Calculated properties

Task: estimate the GGA-PBE result for a (110)-oriented surface of fluorite-type cobalt disilicide [Fm3̄m, #225] (3.8 Å slab).
Answer: work function Φ 4.8 eV
Experimentally, CoSi2 (Fm-3m) has a work function of 4.55 eV (polycrystal).